Simulation summary

At the DFT-PBEsol level, Ti2NbN3 (C2/m) ((001) in-plane biaxial strain of -3%, no out-of-plane cell relaxation) shows a mean density of states in a window of roughly ±0.4 eV centred on EF of 0.404 states/eV per atom, a strain-induced change in total energy of 41.92 meV per atom and a mean in-plane stress σ∥ (positive = tensile) of -24.37 GPa.
At the DFT-PBE level, ZnMn2Te4 (Fd-3m) (biaxial ε∥ = -1.5%, (111) plane) shows a mean density of states in a window of roughly ±0.4 eV centred on EF of 0.498 states/eV per atom, a near-EF spin polarization of 34.09 %, a largest local spin magnetic moment μ_spin of 3.647 μ_B, a strain-induced change in total energy of 3.609 meV per atom and a mean in-plane stress σ∥ (positive = tensile) of -1.258 GPa.
According to DFT (LDA), ZnIn2P2I2 (R3m) (on the lattice of ZnIn2P2Br2) has a mean density of states in a window of roughly ±0.4 eV centred on EF of 0.277 states/eV per atom.
According to DFT-PBEsol, HfZr5C3N3 (Cm) (fixed HfTi5C3N3 cell) has a mean density of states in a window of roughly ±0.4 eV centred on EF of 0.205 states/eV per atom.
At the DFT-PBE level, TiNb5C3N3 (Cm) (-2.4% biaxial strain in the (010) plane, other dimensions held) shows a mean density of states in a window of roughly ±0.4 eV centred on EF of 0.376 states/eV per atom, a strain-induced change in total energy of 28.91 meV per atom and a mean in-plane stress σ∥ (positive = tensile) of -18.73 GPa.
At the revTPSS level, Ag11CuSn4 (Pmm2) (biaxial ε∥ = -2.4%, (001) plane) (remark: doubtful: the k-mesh, or the interpolation on it, may be too coarse) shows a mean density of states in a window of roughly ±0.4 eV centred on EF of 0.272 states/eV per atom.
According to DFT-r2SCAN, ZrTi3Si8 (Pmm2) has a mean density of states in a window of roughly ±0.4 eV centred on EF of 0.243 states/eV per atom.
At the DFT-r2SCAN level, VSi (Amm2) shows a mean density of states in a window of roughly ±0.4 eV centred on EF of 0.538 states/eV per atom and an energy difference ΔE with respect to the Cmmm phase of -11.29 meV per atom.